DFT results

| crystal | symmetry | case | theory | remark | result |
|---|---|---|---|---|---|
| amorphous WO3, OH coverage 4.1 nm⁻² (native WOx model) | - | reaction SiMe3(NMe2) → SiC5H15N(H)* (in which the surface's O-H bond parts, with what it took from the surface in brackets; SiMe3(NMe2) = (dimethylamino)trimethylsilane), 1.46 nm² cell | optB88-vdW//r²SCAN+rVV10 | not checked against measurements; one patch of a glass that a learned potential made | ΔE_rxn (separated reactants → adsorbed products) -1.81 eV |
| Tl-doped In2O3 (Ia-3, 9.5×10²⁰ cm⁻³, 3.12% of In sites substituted) | - | periodic array of neutral dopants, site beside 6 O, at the undoped r2SCAN lattice, site symmetry 2 | r²SCAN | not checked against measurements; another form is close in energy, and other methods may prefer it | solute lattice expansion coefficient (linear strain per solute number density) 1.45 Å3; calculated strain-induced band-gap shift (dopant lattice strain only) -0.024 eV |
| α-alumina | R-3c, #167 | H-C pair (H_i–C_Al), charge +1, spin 1/2, about C1 symmetry, nucleus: H with 1 O at 0.98 Å, part of the defect, 2.16 Å from the atom with the most spin | DD-PBE0 on HSE06 geometries | this charge is never the stable one | ¹H isotropic hyperfine coupling constant 0.15 MHz; ¹H anisotropic hyperfine constant b (A∥ = a + 2b) 4.05 MHz; integrated spin magnetization in the atom's Voronoi volume 0.007 electrons |
| am-InGaZnO4 | - | Zn atom (neighbours O at 1.94, 1.98 and 2.06 Å; H at 1.72 and 1.74 Å; nearest metal Zn at 2.71 Å; 1.72 Å from the defect) at an O vacancy holding two H (charge +1; as two H on metals; the missing O was bonded to 1 Ga and 3 Zn; nearest metals Zn at 1.8 Å, Zn at 1.9 Å, Zn at 2.6 Å, Ga at 3.1 Å and In at 3.4 Å) | HSE06 on r²SCAN geometries | a learned potential made the glass; the structure isn't a minimum in HSE06; this form is never the stable one in HSE06 | s-channel spin population in the atom's projector augmented-wave sphere -0.012 electrons; spin-up minus spin-down p occupancy of the atom's PAW sphere 0.001 electrons; net spin of d character in the atom's projector augmented-wave sphere 0.069 electrons |